Task: estimate the HISS + one-dimensional multiphonon theory with HSE06 coupling result for gallium on the nitrogen site (GaN) in α-GaN (net spin 1 μB at charge +3 and 2 μB at charge +2, in a metastable form at charge +2) (remark: one charge is never the lowest (negative U); one vibration describes it poorly; from an extrapolated curve; other routes probably dominate; depends on where the coupling is taken; such values missed their lab check badly, and real capture can be far faster).
Answer: direct MPE electron capture cross section at room temperature (initial charge +3) 2.4e-22 cm²

Q: What does HISS + one-dimensional multiphonon theory with HSE06 coupling give for Au on Si's site in diamond cubic Si in Fd-3m (net spin 1 μB at charge 0 and 0 μB at charge -1) (remark: the spin is unsure; a lower electronic state was found; from an extrapolated curve; other routes probably dominate; such values missed their lab check badly, and real capture can be far faster)?
A: The direct NMP hole capture cross section, 300 K, charge state -1 is 9.7e-21 cm².

Q: What does HSE06 + one-dimensional multiphonon theory give for substitutional titanium on the hafnium site (TiHf) in monoclinic HfO₂ (net spin 0 μB at charge 0 and 1 μB at charge -1) (remark: such values missed their lab check badly, and real capture can be far faster)?
A: The direct MPE electron capture cross section at room temperature (initial charge 0) is 2.1e-16 cm², the direct MPE electron capture cross section at 150 K (initial charge 0) is 1.7e-16 cm², the direct MPE electron capture cross section at 450 K (initial charge 0) is 3.5e-16 cm², the nonradiative electron capture coefficient at room temperature, direct multiphonon emission, for a center initially in charge state 0 is 2e-09 cm³/s and the thermal activation energy of σ_n near 300 K, electron capture at q = 0 is 0.02 eV.

Task: estimate the DD-r²SCAN + one-dimensional multiphonon theory with HSE06 coupling result for a native nitrogen interstitial (Nᵢ) in β-Si₃N₄ (net spin 1 μB at charge 0 and 0 μB at charge -1, in a metastable form at charge -1) (remark: other routes probably dominate; such values missed their lab check badly, and real capture can be far faster).
Answer: direct NMP hole capture cross section, 300 K, charge state -1 3.2e-22 cm²

Q: What does DD-r²SCAN + one-dimensional multiphonon theory with HSE06 coupling give for a gallium vacancy (VGa) in beta-Ga₂O₃ in #12 (on the Ga site with 4 O neighbours at a mean 1.84 Å, net spin 2 μB at charge -1 and 1 μB at charge -2, in a metastable form at charge -2) (remark: one charge is never the lowest (negative U); the host also self-traps holes; from an extrapolated curve; other routes probably dominate; such values missed their lab check badly, and real capture can be far faster)?
A: The direct NMP hole capture cross section, 300 K, charge state -2 is 4.2e-20 cm².

Task: estimate the HISS + one-dimensional multiphonon theory with HSE06 coupling result for substitutional phosphorus on the oxygen site (PO) in alpha-Al₂O₃ in #167 (net spin 0 μB at charge +3 and 1 μB at charge +2, in a metastable form at charge +3) (remark: it has rearranged away from the named sites; one charge is never the lowest (negative U); other routes probably dominate; depends on where the coupling is taken; such values missed their lab check badly, and real capture can be far faster).
Answer: direct MPE electron capture cross section at room temperature (initial charge +3) 1.3e-23 cm²

Q: What does HISS + one-dimensional multiphonon theory with HSE06 coupling give for a platinum interstitial (Ptᵢ) in α-quartz SiO₂ in #154 (net spin 0 μB at charge 0 and 1 μB at charge -1) (remark: one charge is never the lowest (negative U); one vibration describes it poorly; from an extrapolated curve; near or past the s-wave limit, so it only shows fast capture; such values missed their lab check badly, and real capture can be far faster)?
A: The direct MPE electron capture cross section at room temperature (initial charge 0) is 1.4e-14 cm².

Task: estimate the DD-r²SCAN + one-dimensional multiphonon theory with HSE06 coupling result for substitutional sulfur on the oxygen site (SO) in InGaZnO₄ in #10 (with its cations ordered, on the O site with 1 Ga + 3 In neighbours at a mean 2.15 Å, net spin 1 μB at charge +5 and 0 μB at charge +4, in a metastable form at charge +4) (remark: it has rearranged away from the named sites; one charge is never the lowest (negative U); an unsure charge correction; from an extrapolated curve; other routes probably dominate; such values missed their lab check badly, and real capture can be far faster).
Answer: direct MPE electron capture cross section at room temperature (initial charge +5) 2.2e-17 cm²

Q: What does r²SCAN + one-dimensional multiphonon theory with HSE06 coupling give for a silicon–vacancy defect pair (SiGa–VAs) in cubic GaAs (net spin 1 μB at charge +1 and 0 μB at charge 0) (remark: one charge is never the lowest (negative U); near or past the s-wave limit, so it only shows fast capture; such values missed their lab check badly, and real capture can be far faster)?
A: The direct NMP hole capture cross section, 300 K, charge state 0 is 3.7e-14 cm².

Q: What does DD-r²SCAN + one-dimensional multiphonon theory with HSE06 coupling give for interstitial Ni in 4H-SiC in P63mc (net spin 2 μB at charge +2 and 1 μB at charge +1, in a metastable form at charge +1) (remark: such values missed their lab check badly, and real capture can be far faster)?
A: The direct NMP hole capture cross section, 300 K, charge state +1 is 5.3e-17 cm².

Q: What does HSE06 + one-dimensional multiphonon theory give for a carbon-vacancy complex (CGe–VGe) in diamond-cubic Ge (net spin 2 μB at charge -2 and 1 μB at charge -3) (remark: the spin is unsure; less sure for a partly filled level; depends on the cell's size; from an extrapolated curve; such values missed their lab check badly, and real capture can be far faster)?
A: The direct MPE electron capture cross section at room temperature (initial charge -2) is 3.4e-17 cm², the direct MPE electron capture cross section at 150 K (initial charge -2) is 5.2e-18 cm², the direct MPE electron capture cross section at 450 K (initial charge -2) is 6.9e-17 cm², the nonradiative electron capture coefficient at room temperature, direct multiphonon emission, for a center initially in charge state -2 is 8.7e-10 cm³/s and the thermal activation energy of σ_n near 300 K, electron capture at q = -2 is 0.05 eV.

Task: estimate the HISS + one-dimensional multiphonon theory with HSE06 coupling result for indium on the arsenic site (InAs) in CuAu-I ordered In₀.₅Ga₀.₅As in #115 (net spin 1 μB at charge +1 and 0 μB at charge 0) (remark: other routes probably dominate; such values missed their lab check badly, and real capture can be far faster).
Answer: direct MPE electron capture cross section at room temperature (initial charge +1) 7.7e-18 cm²